Simulation summary

the gas-phase ion-pair process e⁻ + RuCl(NH2) → RuCl⁺ + NH2⁻ + e⁻ was studied in ωB97M-V//ωB97X-D3(BJ) (remark: not checked against measurements), where its minimum energy thermochemically required for the reaction at 0 K equals 10.54 eV.

the gas-phase dissociative ionization e⁻ + BH2(OMe) → BH(OMe)⁺ + H + 2 e⁻ was studied in PBE0-D3(BJ)//ωB97X-D3(BJ) (remark: not checked against measurements), where its minimum energy thermochemically required for the reaction at 0 K equals 10.73 eV.

Within B2GP-PLYP-D3(BJ)//ωB97X-D3(BJ), the gas-phase dissociative ionization e⁻ + GaCl(NMe2)2 → Ga(NMe2)2⁺ + Cl + 2 e⁻ (remark: not checked against measurements) is found to have a minimum energy thermochemically required for the reaction at 0 K of 10.68 eV.

the gas-phase reaction e + SO2F2 → SOF2 + O⁺ + 2e was studied in CCSD(T)//ωB97X-D3(BJ) (remark: not checked against measurements), where its minimum energy thermochemically required for the reaction at 0 K equals 17.67 eV.

the gas-phase dissociative electron attachment e⁻ + ZnMe(nBu) → ZnMe + nBu⁻ was studied in CCSD(T)//ωB97X-D3(BJ) (remark: not checked against measurements), where its minimum energy thermochemically required for the reaction at 0 K equals 3.08 eV.

Within r2SCAN-D4//ωB97X-D3(BJ), the dissociative attachment process e + GaHBr → Br + GaH⁻ in the gas phase (remark: not checked against measurements) is found to have a minimum energy thermochemically required for the reaction at 0 K of 2.36 eV.

Within PBE0-D3(BJ)//ωB97X-D3(BJ), the gas-phase dissociative ionization e⁻ + Te(OMe) → Te + OCH3⁺ (rearranged) + 2 e⁻ (remark: not checked against measurements) is found to have a minimum energy thermochemically required for the reaction at 0 K of 9.39 eV.

Within B2GP-PLYP-D3(BJ)//ωB97X-D3(BJ), the gas-phase dissociative ionization e⁻ + Ru(allyl)Cl(CO) → Ru(allyl)Cl + CO⁺ + 2 e⁻ (remark: not checked against measurements) is found to have a minimum energy thermochemically required for the reaction at 0 K of 16.37 eV.

Within B2GP-PLYP-D3(BJ)//ωB97X-D3(BJ), the gas-phase dissociative electron attachment e⁻ + AlMe2(CH2SiMe3) → AlMe2 + CH2SiMe3⁻ (remark: not checked against measurements) is found to have a minimum energy thermochemically required for the reaction at 0 K of 2.77 eV.

Within CCSD(T)//ωB97X-D3(BJ), the gas-phase dissociative ionization e⁻ + GaCl2(NH2) → GaCl(NH2)⁺ + Cl + 2 e⁻ (remark: not checked against measurements) is found to have a minimum energy thermochemically required for the reaction at 0 K of 11.83 eV.

the gas-phase dissociative ionization e⁻ + MoMeF → MoF⁺ + CH3 + 2 e⁻ was studied in CCSD(T)//ωB97X-D3(BJ) (remark: not checked against measurements), where its minimum energy thermochemically required for the reaction at 0 K equals 10.43 eV.

the gas-phase dissociative electron attachment e⁻ + SiH(NMe2) → SiH⁻ + NMe2 was studied in B2GP-PLYP-D3(BJ)//ωB97X-D3(BJ) (remark: not checked against measurements), where its minimum energy thermochemically required for the reaction at 0 K equals 2.93 eV.

the dissociative attachment process e + AlHF2 → H + AlF2⁻ in the gas phase was studied in ωB97M-V//ωB97X-D3(BJ) (remark: not checked against measurements), where its minimum energy thermochemically required for the reaction at 0 K equals 1.63 eV.

Within ωB97M-V//ωB97X-D3(BJ), fragmentation of the vapor-phase tetrahydrofuran complex AlF3(C4H8O) on electron capture into F⁻ and AlF2(C4H8O) (thf: tetrahydrofuran) (remark: not checked against measurements) is found to have a minimum energy thermochemically required for the reaction at 0 K of 3.91 eV.

the gas-phase dissociative ionization e⁻ + AgCl(PMe3) → Ag(PMe3) + Cl⁺ + 2 e⁻ was studied in B2GP-PLYP-D3(BJ)//ωB97X-D3(BJ) (remark: not checked against measurements), where its minimum energy thermochemically required for the reaction at 0 K equals 17.42 eV.

the gas-phase dissociative ionization e⁻ + Ni(CO)2(thf) → Ni(CO)2 + THF⁺ + 2 e⁻ (thf: tetrahydrofuran) was studied in PBE0-D3(BJ)//ωB97X-D3(BJ) (remark: not checked against measurements), where its minimum energy thermochemically required for the reaction at 0 K equals 9.79 eV.

the gas-phase electron-impact dissociative ionization e + GeFI → GeI⁺ + F + 2e was studied in CCSD(T)//ωB97X-D3(BJ) (remark: not checked against measurements), where its minimum energy thermochemically required for the reaction at 0 K equals 12.45 eV.

Within PBE0-D3(BJ)//ωB97X-D3(BJ), the gas-phase reaction e + YCl3(CO) → YCl2(CO) + Cl⁺ + 2e (remark: not checked against measurements) is found to have a minimum energy thermochemically required for the reaction at 0 K of 17.83 eV.

Within B2GP-PLYP-D3(BJ)//ωB97X-D3(BJ), the electron-induced ion-pair dissociation of gaseous Ti(SiH3)4 into SiH3⁻ and rearranged Ti(SiH3)3⁺ (remark: not checked against measurements) is found to have a minimum energy thermochemically required for the reaction at 0 K of 6.32 eV.

Within B2GP-PLYP-D3(BJ)//ωB97X-D3(BJ), electron-impact ion-pair formation from gas-phase IrO2Cl2 giving IrOCl2⁺ and O⁻ (remark: not checked against measurements; spin-contaminated) is found to have a minimum energy thermochemically required for the reaction at 0 K of 11.15 eV.

dissociative electron attachment to gas-phase MoF3(NH2) forming NH2⁻ and MoF3 was studied in ωB97M-V//ωB97X-D3(BJ) (remark: not checked against measurements), where its minimum energy thermochemically required for the reaction at 0 K equals 2.20 eV.

Within ωB97M-V//ωB97X-D3(BJ), the gas-phase dissociative electron attachment e⁻ + Al(allyl)2 → Al(allyl) + allyl⁻ (remark: not checked against measurements) is found to have a minimum energy thermochemically required for the reaction at 0 K of 0.56 eV.

the gas-phase DEA reaction WHF2 + e⁻ → WHF + F⁻ was studied in CCSD(T)//ωB97X-D3(BJ) (remark: not checked against measurements; a ground state's spin is unsure), where its minimum energy thermochemically required for the reaction at 0 K equals 2.50 eV.

Within ωB97M-V//ωB97X-D3(BJ), the gas-phase dissociative ionization e⁻ + Ta(NEt)H3 → Ta(NEt)H2⁺ + H + 2 e⁻ (remark: not checked against measurements) is found to have a minimum energy thermochemically required for the reaction at 0 K of 10.48 eV.

Within B2GP-PLYP-D3(BJ)//ωB97X-D3(BJ), the gas-phase dissociative ionization e⁻ + GaCl2(OSiMe3) → GaCl(OSiMe3)⁺ (rearranged) + Cl + 2 e⁻ (remark: not checked against measurements) is found to have a minimum energy thermochemically required for the reaction at 0 K of 10.21 eV.

the gas-phase dissociative ionization e⁻ + AlCpCl2 → AlCpCl + Cl⁺ + 2 e⁻ was studied in r2SCAN-D4//ωB97X-D3(BJ) (remark: not checked against measurements), where its minimum energy thermochemically required for the reaction at 0 K equals 17.78 eV.

the gas-phase dissociative electron attachment e⁻ + 1,4-C6H4F2 → C6H3F2⁻ (SMILES Fc1[c]cc(F)cc1) + H (parent molecule: 1,4-difluorobenzene) was studied in ωB97M-V//ωB97X-D3(BJ) (remark: not checked against measurements), where its minimum energy thermochemically required for the reaction at 0 K equals 2.90 eV.

Within B2GP-PLYP-D3(BJ)//ωB97X-D3(BJ), the gas-phase dissociative electron attachment e⁻ + InMe2(NMe2) → InMe(NMe2)⁻ + CH3 (remark: not checked against measurements) is found to have a minimum energy thermochemically required for the reaction at 0 K of 1.07 eV.

Within B2GP-PLYP-D3(BJ)//ωB97X-D3(BJ), the gas-phase electron-impact dissociative ionization e + AsF5 → AsF4⁺ + F + 2e (remark: not checked against measurements) is found to have a minimum energy thermochemically required for the reaction at 0 K of 13.68 eV.

Within r2SCAN-D4//ωB97X-D3(BJ), the gas-phase ion-pair formation e⁻ + BMe(AsH3) → B(AsH3)⁺ + CH3⁻ + e⁻ (remark: not checked against measurements; a ground state's spin is unsure) is found to have a minimum energy thermochemically required for the reaction at 0 K of 10.62 eV.

the gas-phase dissociative ionization e⁻ + nPrOH → CH3CH2CH2O⁺ (rearranged) + H + 2 e⁻ (parent molecule: 1-propanol) was studied in ωB97M-V//ωB97X-D3(BJ), where its minimum energy thermochemically required for the reaction at 0 K equals 10.43 eV.

Within PBE0-D3(BJ)//ωB97X-D3(BJ), the gas-phase dissociative ionization e⁻ + Si(nPr)Cl2 → Si(nPr)Cl⁺ + Cl + 2 e⁻ (remark: not checked against measurements) is found to have a minimum energy thermochemically required for the reaction at 0 K of 11.52 eV.